{"compound": "α-cristobalite SiO2(101) with 4.9 single silanols per nm²", "system": "reaction O-H* + SiH3(NMe2) → O-SiH3* + HNMe2 (first ligand exchange), 1.63 nm² cell", "method": "transition-state theory on HSE06-D3(BJ)//r²SCAN+rVV10 with a ωB97M-V cluster correction", "remark": "r2SCAN+rVV10 missed its lab check on barriers", "log_10 r for barrier crossing from the gas phase (r in s⁻¹ per unoccupied site, p = 1 Torr, T = 100 °C)": 3.7, "log_10 r for barrier crossing from the gas phase (r in s⁻¹ per unoccupied site, p = 1 Torr, T = 200 °C)": 2.9, "log_10 r for barrier crossing from the gas phase (r in s⁻¹ per unoccupied site, p = 1 Torr, T = 300 °C)": 2.4, "log_10 r for barrier crossing from the gas phase (r in s⁻¹ per unoccupied site, p = 1 Torr, T = 400 °C)": 2.0, "log10 k for the surface reaction of the adsorbed reactant (k in s⁻¹, 100 °C)": 6.3, "log10 k for the surface reaction of the adsorbed reactant (k in s⁻¹, 200 °C)": 7.3}
{"compound": "adsorbate-free Si(001)-(2×1)", "system": "reaction PH3(g) → PH2* + H* (dissociative adsorption; PH2 goes to the Si atom and H to the Ge atom) at the two atoms of one dimer (bare Si and bare Ge), 2.36 nm² simulation cell", "method": "transition-state theory on HSE06-D3(BJ)//r²SCAN+rVV10", "remark": "r2SCAN+rVV10 missed its lab check on barriers", "lg(r/s⁻¹) per free surface site, gas → TS, 1 Torr, 600 °C": 4.7, "lg(r/s⁻¹) per free surface site, gas → TS, 1 Torr, 800 °C": 4.3, "lg(r/s⁻¹) per free surface site, gas → TS, 1 Torr, 1000 °C": 4.1, "log10 k (s⁻¹) for barrier crossing from the adsorbed state, 400 °C": 5.7, "log10 k (s⁻¹) for barrier crossing from the adsorbed state, 600 °C": 7.2, "log10 k (s⁻¹) for barrier crossing from the adsorbed state, 800 °C": 8.3}
{"compound": "Si(111), with one H on each top Si atom", "system": "etch step (*Si)Ge(OH)3 + H2O(g) → *SiH + Ge(OH)4(g) (H2O breaking the last Ge-Si back bond), 1.15 nm² cell", "method": "transition-state theory on rev-vdW-DF2//r²SCAN+rVV10", "remark": "r2SCAN+rVV10 missed its lab check on barriers", "log10 of the pseudo-first-order rate constant in s⁻¹ per free site, from the gas at 1 Torr and 25 °C": -23.7, "log10 of the pseudo-first-order rate constant in s⁻¹ per free site, from the gas at 1 Torr and 250 °C": -12.9, "log10 of the pseudo-first-order rate constant in s⁻¹ per free site, from the gas at 1 Torr and 600 °C": -7.0, "log10 k (k in s⁻¹) at 25 °C, starting from the adsorbed state": -20.0, "log10 k (k in s⁻¹) at 250 °C, starting from the adsorbed state": -6.4, "log10 k (k in s⁻¹) at 600 °C, starting from the adsorbed state": 0.8}
{"compound": "Br-Ge(100) surface (2×1, 1 Br on each dimer atom)", "system": "etch step (*Ge)2(*GeBr)GeBr + HBr(g) → (*Ge)(*GeBr)GeBr2 + *GeH (HBr breaking the Ge-Ge back bond), lateral cell size: 1.28 nm²", "method": "transition-state theory on HSE06-D3(BJ)//r²SCAN+rVV10", "remark": "r2SCAN+rVV10 missed its lab check on barriers; a higher saddle may lie on the way; a lower path may exist", "common logarithm of the rate in s⁻¹ per empty site for crossing the barrier from the gas at 1 Torr and 25 °C": -22.8, "common logarithm of the rate in s⁻¹ per empty site for crossing the barrier from the gas at 1 Torr and 250 °C": -11.9, "common logarithm of the rate in s⁻¹ per empty site for crossing the barrier from the gas at 1 Torr and 600 °C": -5.9, "log₁₀ of the surface reaction rate constant k (s⁻¹) from the adsorbed state at 25 °C": -17.2, "log₁₀ of the surface reaction rate constant k (s⁻¹) from the adsorbed state at 250 °C": -5.0}
{"compound": "stepped (0001̄) surface of 4H-SiC (bilayer step height), all other surface sites capped by H", "system": "reaction SiCl3CH3(g) → SiCl2CH3* + Cl* (dissociative adsorption) at two neighbouring atoms of a step's edge (bare Si and bare Si), 2.62 nm² simulation cell", "method": "transition-state theory on rev-vdW-DF2//r²SCAN+rVV10", "remark": "r2SCAN+rVV10 missed its lab check on barriers; a barrierless path may exist; a higher saddle may lie on the way; a spin crossing wasn't calculated; a structure isn't fully relaxed; its electronic state is in doubt", "lg(r/s⁻¹) per free surface site, gas → TS, 1 Torr, 1100 °C": 2.4, "lg(r/s⁻¹) per free surface site, gas → TS, 1 Torr, 1350 °C": 2.4, "lg(r/s⁻¹) per free surface site, gas → TS, 1 Torr, 1600 °C": 2.5, "log10 k (s⁻¹) for barrier crossing from the adsorbed state, 1100 °C": 11.9}
{"compound": "α-Al₂O₃(0001), hydroxylated, 15.3 bridging OH groups/nm²", "system": "reaction O-AlMe2* + H2O2 → O-AlMe(OMe)* + H2O (oxidant's insertion; following O-H* + AlMe3 → O-AlMe2* + CH4; the grafted Al is bonded to one O and one OH of the surface), 1.37 nm² simulation cell", "method": "transition-state theory on r²SCAN+rVV10", "remark": "not checked against measurements", "lg(r/s⁻¹) per free surface site, gas → TS, 1 Torr, 400 °C": 4.8, "log10 k (s⁻¹) for barrier crossing from the adsorbed state, 100 °C": 9.3, "log10 k (s⁻¹) for barrier crossing from the adsorbed state, 200 °C": 10.3, "log10 k (s⁻¹) for barrier crossing from the adsorbed state, 300 °C": 10.9, "log10 k (s⁻¹) for barrier crossing from the adsorbed state, 400 °C": 11.3}
{"compound": "CoCl2(10-14)", "system": "ligand transfer Cl* + HCOOH → HCOO* + HCl, which hands HCOO to a top Co atom (originally bonded to 5 Cl), 1.49 nm² cell", "method": "transition-state theory on r²SCAN+rVV10", "remark": "this method missed its lab check on barriers; the products lie above the transition state", "log10 of the pseudo-first-order rate constant in s⁻¹ per free site, from the gas at 1 Torr and 150 °C": 0.8, "log10 of the pseudo-first-order rate constant in s⁻¹ per free site, from the gas at 1 Torr and 250 °C": 0.8, "log10 of the pseudo-first-order rate constant in s⁻¹ per free site, from the gas at 1 Torr and 350 °C": 0.8, "log10 k (k in s⁻¹) at 150 °C, starting from the adsorbed state": 2.2, "log10 k (k in s⁻¹) at 250 °C, starting from the adsorbed state": 4.1, "log10 k (k in s⁻¹) at 350 °C, starting from the adsorbed state": 5.4}
{"compound": "clean Si₀.₇₅Ge₀.₂₅(001)-(2×1), coherently strained to the Si lattice constant (−1.0%)", "system": "reaction Si2H6(g) → Si2H5* + H* (dissociative adsorption) at the two atoms of one dimer (bare Ge and bare Ge), 2.36 nm² simulation cell", "method": "transition-state theory on RPBE//r²SCAN+rVV10", "remark": "r2SCAN+rVV10 missed its lab check on barriers; one random arrangement of the alloy", "lg(r/s⁻¹) per free surface site, gas → TS, 1 Torr, 400 °C": -5.3, "lg(r/s⁻¹) per free surface site, gas → TS, 1 Torr, 600 °C": -3.8, "lg(r/s⁻¹) per free surface site, gas → TS, 1 Torr, 800 °C": -2.8, "lg(r/s⁻¹) per free surface site, gas → TS, 1 Torr, 1000 °C": -2.0}
{"compound": "OH-terminated amorphous HfO₂ (6.7 OH/nm²)", "system": "reaction O-HfCl3* + H2O → O-HfCl2(OH)* + HCl (co-reactant's ligand exchange; following O-H* + HfCl4 → O-HfCl3* + HCl; the grafted Hf is bonded to one O and one OH of the surface), 1.19 nm² simulation cell", "method": "transition-state theory on ωB97M-V//r²SCAN+rVV10", "remark": "r2SCAN+rVV10 missed its lab check on barriers; one patch of a glass that a learned potential made; the barrier may be largely the molecule's release from another site; the products lie above the transition state", "lg(r/s⁻¹) per free surface site, gas → TS, 1 Torr, 200 °C": 0.5, "lg(r/s⁻¹) per free surface site, gas → TS, 1 Torr, 300 °C": 0.8, "lg(r/s⁻¹) per free surface site, gas → TS, 1 Torr, 400 °C": 1.0, "log10 k (s⁻¹) for barrier crossing from the adsorbed state, 100 °C": -1.2, "log10 k (s⁻¹) for barrier crossing from the adsorbed state, 200 °C": 1.7, "log10 k (s⁻¹) for barrier crossing from the adsorbed state, 300 °C": 3.6}
{"compound": "bare Cu(111)", "system": "etch step CHF3(g) → CHF2 (on 1 Cu) + F (on 3 Cu) (CHF3 breaking its C-F bond), 0.88 nm² cell", "method": "transition-state theory on RPBE//r²SCAN+rVV10", "remark": "not checked against measurements", "log10 of the pseudo-first-order rate constant in s⁻¹ per free site, from the gas at 1 Torr and 25 °C": -31.4, "log10 of the pseudo-first-order rate constant in s⁻¹ per free site, from the gas at 1 Torr and 250 °C": -16.3, "log10 of the pseudo-first-order rate constant in s⁻¹ per free site, from the gas at 1 Torr and 600 °C": -7.9}
{"compound": "clean InP(001) with the (2×4) mixed-dimer reconstruction", "system": "reaction H2S(g) → SH* + H* (dissociative adsorption; SH goes to the In atom and H to the P atom) at the two atoms of one dimer (bare In and bare P), 2.77 nm² simulation cell", "method": "transition-state theory on r²SCAN+rVV10", "remark": "this method missed its lab check on barriers", "lg(r/s⁻¹) per free surface site, gas → TS, 1 Torr, 400 °C": 4.4, "lg(r/s⁻¹) per free surface site, gas → TS, 1 Torr, 550 °C": 4.1, "lg(r/s⁻¹) per free surface site, gas → TS, 1 Torr, 700 °C": 4.0, "log10 k (s⁻¹) for barrier crossing from the adsorbed state, 400 °C": 10.0, "log10 k (s⁻¹) for barrier crossing from the adsorbed state, 550 °C": 10.3, "log10 k (s⁻¹) for barrier crossing from the adsorbed state, 700 °C": 10.5}
{"compound": "otherwise adsorbate-free GaN(101̄0) slab with an applied in-plane strain of +3.0%", "system": "reaction NH3(g) + CH3* → NH2* + CH4(g) (exchange with a surface group; the molecule's H atom bonds to the surface group's C atom, and the rest of the molecule stays on the surface) at a surface Ga atom, H on an adjacent N, 1.40 nm² surface cell", "method": "transition-state theory on ωB97M-V//r²SCAN+rVV10", "remark": "not checked against measurements", "lg(r/s⁻¹) per free surface site, gas → TS, 1 Torr, 700 °C": 1.2, "lg(r/s⁻¹) per free surface site, gas → TS, 1 Torr, 900 °C": 1.5, "lg(r/s⁻¹) per free surface site, gas → TS, 1 Torr, 1100 °C": 1.7, "log10 k (s⁻¹) for barrier crossing from the adsorbed state, 700 °C": 4.9, "log10 k (s⁻¹) for barrier crossing from the adsorbed state, 900 °C": 6.4, "log10 k (s⁻¹) for barrier crossing from the adsorbed state, 1100 °C": 7.5}
{"compound": "clean GaAs (111)B substrate with the (2×2) surface structure", "system": "reaction H2(g) → H* + H* (dissociative adsorption) at two atoms of one trimer (bare As and bare As), 1.66 nm² simulation cell", "method": "transition-state theory on rev-vdW-DF2//r²SCAN+rVV10", "remark": "r2SCAN+rVV10 missed its lab check on barriers", "lg(r/s⁻¹) per free surface site, gas → TS, 1 Torr, 400 °C": -9.9, "lg(r/s⁻¹) per free surface site, gas → TS, 1 Torr, 550 °C": -7.2, "lg(r/s⁻¹) per free surface site, gas → TS, 1 Torr, 700 °C": -5.4}